[HISS] NbIrNi4 (F-43m), neutral Ir vacancy (V_{Ir}), supercell size: 24 atoms: density of states within about 0.4 eV of the Fermi energy = 0.520 states/eV per atom
[PET-OMat-S (machine-learned potential)] ordered Cd0.2Zn0.8Te (I-4), (1 0 0) face, t_film = 14.6 Å: surface formation energy = 0.45 J m⁻²
[TM] MnCoS2 (P-4m2): density of states within about 0.2 eV of the Fermi energy = 0.664 states/eV per atom, mean Fermi speed = 2.199 10⁵ m/s
[HSE06] Mn2Ge (P63/mmc): density of states within about 0.2 eV of the Fermi energy = 0.313 states/eV per atom, spin polarization around the Fermi energy = -26.26 %, largest atomic spin magnetic moment = 3.506 μB
[LDA] Ba2YO3F (P4/nmm), Rb substituting for Ba (5-fold site), 1 in 8 (remark: doubtful: it includes the strain energy of another functional's geometry): energy of substitution = 4.16 eV
[r2SCAN] Zr4Al (I4/m), (0 0 1) face, t_film = 4.2 Å: E_vac − EF = 3.31 eV
[vdW-DF-cx] manganese diantimonide (Pa-3), (1 1 1) face, t_film = 11.2 Å: density of states within about 0.4 eV of the Fermi energy = 0.678 states/eV per atom, spin polarization around the Fermi energy = -29.67 %, largest atomic spin magnetic moment = 3.262 μB
[HSE06] NbNi (P4/mmm), (1 1 0) face, t_film = 7.6 Å: E_vac − EF = 4.05 eV
[r2SCAN] LaYO2 (R-3m): lattice constant a = 3.856 Å, cell length c = 19.51 Å, mass density = 5.152 g/cc, mean distance to the closest neighbouring atom = 2.248 Å, separation of the closest pair of atoms = 2.173 Å
[r2SCAN] MoPd2 (Cmcm), (100) surface, 16.4 Å film: density of states within about 0.2 eV of the Fermi energy = 0.806 states/eV per atom
[SCAN+rVV10] cubic perovskite cesium strontium trifluoride, Ba on the Sr site (Ba_{Sr}), 1-in-8 replacement: calculated largest spacing between adjacent energy levels near the Fermi level = 6.544 eV, calculated E_LUMO − E_HOMO = 6.544 eV
[r2SCAN] Si11C3 (Cm), neutral Si vacancy (V_{Si}) (site 6 of 11), supercell size: 42 atoms (remark: doubtful: a label or description may not fit the structure that was computed): average outward displacement of the defect's nearest neighbors = -0.488 Å, largest displacement of a host atom = 1.896 Å